Computed values

According to rev-vdW-DF2, the surface reaction H2(ad) → 2 H(ad) on Rh(111) with coadsorbed acetylacetonate (acac) at 1.3 nm⁻² (1.57 nm² cell, acac: acetylacetonate) (remark: this method missed its lab check on clean surfaces' barriers) has a reverse activation barrier from the separately adsorbed products of 0.59 eV and a TS energy vs. gas-phase reactant of -0.43 eV.
According to RPBE//rev-vdW-DF2, the reaction HCl* → Cl* + H* on Mo(110) precovered with 5.3 Cl per nm² (1.12 nm² cell) (remark: the layer rearranges into a higher form than its reference, and a lower one may exist; the saddle is mainly another motion than the bond's breaking) has a reverse activation barrier from the separately adsorbed products of 1.88 eV.
According to optB88-vdW//rev-vdW-DF2, the reaction O2* → 2 O* on Ru(0001) precovered with 1.3 dmbd per nm² (1.59 nm² cell, dmbd: 2,3-dimethylbutadiene) (remark: the same calculation in rev-vdW-DF2 missed its lab check on clean surfaces' barriers) has a reverse activation barrier from the separately adsorbed products of 3.92 eV.